crystal	space group	case	theory	remark	result	measured
CsHgGaTe3	C2/c	temperature: 300	Boltzmann equation in PET-MAD, on a structure that the potential relaxed and DFT didn't	-	mean lattice thermal conductivity at 300 K by the Boltzmann equation in a learned potential 0.35 W/(m K); lattice thermal conductivity in its best direction at 300 K by the Boltzmann equation in a learned potential 0.42 W/(m K); lattice thermal conductivity in its worst direction at 300 K by the Boltzmann equation in a learned potential 0.22 W/(m K); ratio of the best direction's lattice thermal conductivity to the worst's at 300 K by the Boltzmann equation in a learned potential 1.88; mean lattice thermal conductivity with one isotope of each element at 300 K by the Boltzmann equation in a learned potential 0.36 W/(m K); mean width of the phonons, as a share of their frequency, at 300 K by the Boltzmann equation in a learned potential 4.95 %	-
rhombohedral Sr₃Lu₄O₉	R32, No. 155	-	HSE06 with spin-orbit coupling where it matters, over all directions	-	electron effective mass 0.47 m_e	-
orthorhombic CaVO3	Pnma	double counting: following, bands: r2scan, kelvin: 600	r²SCAN+DMFT at 600 K, paramagnetic, with an assumed rate for phonons	with mostly assumed scattering	resistivity at 600 K by DMFT 78 μΩ cm	-
triclinic zinc phosphate	P-1, No. 2	-	r²SCAN, harmonic	-	lowest optical phonon at Γ (negative if imaginary) by r2SCAN 45 cm⁻¹; highest phonon at Γ without the LO shift by r2SCAN 1079 cm⁻¹; lowest phonon among the waves that double the cell (negative if imaginary) by r2SCAN -23 cm⁻¹; most imaginary phonon (negative, or 0 if there is none) by r2SCAN -23 cm⁻¹; top of the phonon spectrum by r2SCAN 1165 cm⁻¹	-
brannerite-type magnesium metavanadate	C2/m, No. 12	-	DFT-r2SCAN	-	formation energy -2.66 eV/atom	formation enthalpy -526.19 kcal/mol, or -2.5353 eV/atom (298 K)
Ti₂InC MAX phase	-	-	DFT-r2SCAN	-	logarithmic mean energy of the phonons that couple in r2SCAN 31.0 meV; product of λ and the phonons' mean square energy in r2SCAN 220 meV²	-
Fe8Co3Ni	P-3m1	(11-20) surface	DFT-r2SCAN	-	surface energy 2.55 J/m2	-
tetragonal Sr₂TeF₂	I4/mmm, No. 139	-	DFT-r2SCAN	-	density-of-states mass of the electrons 1.65 mₑ; density-of-states mass of the holes 5.23 mₑ; electrons' least distance to the next band, among the states near their edge 0.58 eV; electron mass in the lightest direction 0.87 mₑ; electron mass in the heaviest direction 3.25 mₑ; distance from the electrons' edge to the other spin's 0.00 eV	-